First-principles data

chalcopyrite ZnSnSb$_2$, +1.2% biaxial strain in the (001) plane by DFT-LDA (remark: without LO-TO splitting) => highest zone-center phonon frequency 207 cm-1
BaPtCd [Cmcm, No. 63] by r2SCAN meta-GGA => density of states within about 0.4 eV of the Fermi level 0.432 states/eV per atom, highest zone-centre vibration of the computed cell 144.2 cm⁻¹
Ga7AlAs7Sb [R3m] by PET-MAD-S 1.6+D3(BJ) (machine-learned potential) => formation energy -0.42 eV/atom
1T-HfSe$_2$, +1% uniaxial strain along [0001] by rev-vdW-DF2 => lowest optical phonon at the zone centre (negative if imaginary) 93.07 cm⁻¹, mean lattice thermal conductivity at 300 K 8.129 W/(m K), lattice thermal conductivity across the c axis at 300 K 11.12 W/(m K), lattice thermal conductivity along the c axis at 300 K 2.149 W/(m K), mean lattice thermal conductivity at 300 K with a single isotope of each element 8.207 W/(m K)
BaTiV$_2$O$_8$ [C2/m, No. 12] by r2SCAN meta-GGA => hole mass (harmonic mean over directions) 2.251 m_e
K$_2$SrMgP$_2$ [P$\bar{4}$m2, No. 115], on the lattice of K2CaMgP2 by GW (G₀W₀@HSE06) => calculated smallest direct gap 2.571 eV
ordered Ba$_{0.5}$Sr$_{0.5}$Pb$_2$Te$_3$ [C2/m, No. 12] by r2SCAN meta-GGA => volume 37.0 Å³/atom
CoPt$_2$Ni [P2/m, No. 10] by LAK (remark: doubtful: it includes the strain energy of another functional's geometry) => formation energy -0.18 eV/atom
LaYAgZn [F$\bar{4}$3m, No. 216] by PBEsol+SOC => lowest optical phonon at the zone centre (negative if imaginary) 76.99 cm⁻¹
SrAl$_2$PtPb [I4mm, No. 107] by r2SCAN meta-GGA => volume 23.0 Å³/atom
Zr$_2$GaC [R$\bar{3}$m, No. 166] by RPA@r²SCAN => energy relative to the R3m structure -13.81 meV/atom
half-Heusler LuPtBi [F$\bar{4}$3m, No. 216] by SCAN => formation energy -1.19 eV/atom
NaSr$_2$LaSe$_4$ [P2/m, No. 10] by HSE06 hybrid DFT => formation energy -2.08 eV/atom
Ba4Y3LuO10 [Cm], -1% biaxial strain in the (010) plane by PET-OMat-S (machine-learned potential) => volume 18.7 Å³/atom
Li$_2$HgGeS$_2$Te$_2$ [C2, No. 5] by r2SCAN meta-GGA => formation energy -0.69 eV/atom
Zn3SnSeTe3 [P4/mmm] by PET-OMAD-S (machine-learned potential) => elastic constant C44 23.78 GPa, Poisson's ratio (Hill average) 0.290, longitudinal speed of sound in a polycrystal 3.648 km/s, transverse speed of sound in a polycrystal 1.984 km/s, elastic Debye temperature 228.6 K
Nb$_2$AuC [R$\bar{3}$m, No. 166], +1.5% biaxial strain in the (10-10) plane, other dimensions held by HSE06 hybrid DFT => density of states within about 0.2 eV of the Fermi level 0.404 states/eV per atom, mean Fermi velocity 5.837 10⁵ m/s, energy relative to the unstrained cell 9.785 meV/atom, mean in-plane stress, positive in tension 6.722 GPa
AgSnSb [F$\bar{4}$3m, No. 216] by OFR2 => volume 25.6 Å³/atom
VMoSe$_4$ [P$\bar{6}$m2, No. 187] by PBEsol+SOC => largest spin moment on one atom 0.846 μB, largest orbital moment on one atom, in size 0.003 μB
SrPdAuSi$_2$ [I$\bar{4}$m2, No. 119], -1.2% uniaxial strain along [110] by MACE-MPA-0 (machine-learned potential) => lowest optical phonon at the zone centre (negative if imaginary) 59.81 cm⁻¹
Ti2Tl [I4/mmm] by MACE-MPA-0 (machine-learned potential) => formation energy 0.02 eV/atom
CsKS [P4$_2$/mmc, No. 131] by PET-OMAD-S (machine-learned potential) => volume 38.6 Å³/atom
Li$_3$Ga [Fm$\bar{3}$m, No. 225], -1.2% biaxial strain in the (110) plane by r2SCAN meta-GGA (remark: without LO-TO splitting) => highest zone-center phonon frequency 404 cm-1
Cd3Mg3S2Se4 [P3m1] by r2SCAN meta-GGA => density 4.148 g/cm³, mean distance to the nearest neighbour 2.547 Å, lattice constant a 4.218 Å, lattice constant c 20.53 Å, mean distance from the Mg site to its 4 nearest neighbours 2.549 Å